compound, symmetry, system, functional, remark, result
4H-silicon carbide, -, "phosphorus on the silicon site adjacent to a carbon-on-silicon antisite defect, on two quasi-cubic Si lattice sites, total spin moment 0 μB in the +1 charge state and 1 μB in the 0 charge state", r2SCAN + one-dimensional multiphonon theory with HSE06 coupling, "one charge is never the lowest (negative U); such values missed their lab check badly, and real capture can be far faster", "hole-capture cross section of the 0 charge state at 300 K, direct multiphonon process 3.8e-23 cm²"
alpha-Al2O3, R-3c, "F on O's site next to interstitial H, net spin 1 μB at charge +1 and 0 μB at charge 0", DD-r2SCAN + one-dimensional multiphonon theory with HSE06 coupling, "one charge is never the lowest (negative U); one vibration describes it poorly; other routes probably dominate; such values missed their lab check badly, and real capture can be far faster", electron capture cross section by direct multiphonon emission at 300 K for the defect in charge state +1 5e-21 cm²
monoclinic hafnia, P21/c, "lanthanum on the hafnium site adjacent to carbon on the oxygen site, 4-coordinate O site, mean O–Hf bond length 2.20 Å, spin-only moments 0 μB (charge -1) and 1 μB (charge -2), charge -1 in a higher-lying local minimum", r2SCAN + one-dimensional multiphonon theory with HSE06 coupling, "a lower electronic state was found; the host also self-traps holes; other routes probably dominate; depends on where the coupling is taken; such values missed their lab check badly, and real capture can be far faster", "hole-capture cross section of the -2 charge state at 300 K, direct multiphonon process 2.4e-18 cm²"
wurtzite ZnO, P63mc, "Ir on Zn's site, net spin 1 μB at charge +2 and 2 μB at charge +1", HSE06 + one-dimensional multiphonon theory, "depends on where the coupling is taken; such values missed their lab check badly, and real capture can be far faster", "hole-capture cross section of the +1 charge state at 300 K, direct multiphonon process 3.9e-18 cm²; hole-capture cross section of the +1 charge state at 150 K, direct multiphonon process 2.9e-19 cm²; hole-capture cross section of the +1 charge state at 450 K, direct multiphonon process 1.4e-17 cm²; Cp (300 K, direct multiphonon capture, defect charge q = +1 before capture) 3.4e-11 cm³/s; apparent activation energy Eσ for hole capture at charge +1, from the cross-section near 300 K 0.09 eV"
GaN (gallium nitride), -, "gallium monovacancy adjacent to beryllium on the gallium site, total magnetic moment 2 μB for q = +2 and 1 μB for q = +1", r2SCAN + one-dimensional multiphonon theory with HSE06 coupling, "the same atoms are lower as another defect; from an extrapolated curve; such values missed their lab check badly, and real capture can be far faster", "hole-capture cross section of the +1 charge state at 300 K, direct multiphonon process 8.1e-20 cm²"
cassiterite (tin dioxide), -, "silver on the tin site, total magnetic moment 1 μB for q = 0 and 2 μB for q = -1", HISS + one-dimensional multiphonon theory with HSE06 coupling, "such values missed their lab check badly, and real capture can be far faster", electron capture cross section by direct multiphonon emission at 300 K for the defect in charge state 0 1.8e-20 cm²
bixbyite indium(III) oxide, -, "bromine on the oxygen site, total magnetic moment 1 μB for q = +2 and 0 μB for q = +1", HISS + one-dimensional multiphonon theory with HSE06 coupling, "the host also self-traps holes; the repulsion is overstated; such values missed their lab check badly, and real capture can be far faster", "hole-capture cross section of the +1 charge state at 300 K, direct multiphonon process 2.3e-21 cm²"
tetragonal SrTiO3, I4/mcm, "Hg on Ti's site, net spin 1 μB at charge -1 and 0 μB at charge -2", HISS + one-dimensional multiphonon theory with HSE06 coupling, "one charge is never the lowest (negative U); the carrier changes its orbital on the way; depends on the cell's size; may include a distortion of the host itself; such values missed their lab check badly, and real capture can be far faster", electron capture cross section by direct multiphonon emission at 300 K for the defect in charge state -1 1.8e-20 cm²
AlN (aluminum nitride), -, "phosphorus on the aluminum site, total magnetic moment 0 μB for q = +2 and 1 μB for q = +1", HSE06 + one-dimensional multiphonon theory, "one charge is never the lowest (negative U); from an extrapolated curve; near or past the s-wave limit, so it only shows fast capture; such values missed their lab check badly, and real capture can be far faster", "electron capture cross section by direct multiphonon emission at 300 K for the defect in charge state +2 1.2e-13 cm²; electron capture cross section by direct multiphonon emission at 150 K for the defect in charge state +2 1.8e-13 cm²; electron capture cross section by direct multiphonon emission at 450 K for the defect in charge state +2 1.1e-13 cm²; nonradiative electron capture coefficient at 300 K, direct multiphonon emission, for a center initially in charge state +2 2.5e-06 cm³/s; apparent activation energy for thermally activated electron capture, from σn(T) near 300 K, capture at charge +2 -0.01 eV"
GaAs (gallium arsenide), -, "gallium monovacancy adjacent to carbon on the arsenic site, total magnetization (μB): 1 for q = -1, 2 for q = -2, metastable minimum for q = -1", HISS + one-dimensional multiphonon theory with HSE06 coupling, "may be a broken-symmetry spin state; the pair isn't bound at some charges; the carrier changes its orbital on the way; from an extrapolated curve; near or past the s-wave limit, so it only shows fast capture; such values missed their lab check badly, and real capture can be far faster", "hole-capture cross section of the -2 charge state at 300 K, direct multiphonon process 8.1e-14 cm²"
β-silicon nitride, -, "interstitial hydrogen adjacent to a nitrogen monovacancy, 3-coordinate N site, mean N–Si bond length 1.73 Å, spin-only moments 1 μB (charge +1) and 0 μB (charge 0), charge +1 in a higher-lying local minimum", DD-r2SCAN + one-dimensional multiphonon theory with HSE06 coupling, "one charge is never the lowest (negative U); such values missed their lab check badly, and real capture can be far faster", "hole-capture cross section of the 0 charge state at 300 K, direct multiphonon process 9e-16 cm²"
InGaZnO4 (IGZO), P2/m, "nitrogen on the oxygen site adjacent to lithium on the zinc site, ordered-cation cell, O site, neighbours 2 Ga + 2 Zn, d_avg = 1.99 Å, M = 1 μB (q = +3), M = 2 μB (q = +2), metastable at q = +2", HISS + one-dimensional multiphonon theory with HSE06 coupling, "one charge is never the lowest (negative U); from an extrapolated curve; near or past the s-wave limit, so it only shows fast capture; such values missed their lab check badly, and real capture can be far faster", electron capture cross section by direct multiphonon emission at 300 K for the defect in charge state +3 1.7e-12 cm²